First-principles data

Calculations on N on O's site near the interface of amorphous HfO2 on amorphous InGa3Zn2O8 (6.4 Å into the amorphous InGa3Zn2O8 from interface 1, at a site bonded to 2 Ga + 1 In) with HSE06 (remark: one site in one model; this method missed its lab check; includes rebonding) yield a vertical charge transition level above the VBM of amorphous InGa₃Zn₂O₈ (charge 0 → -1) of 2.96 eV, an E(q = -1, geometry of q = 0) − E(q = -1, relaxed geometry) of 1.21 eV and an offset ΔQ of the potential energy minima in the configuration coordinate diagram, 0/-1 of 14.8 amu^½ Å.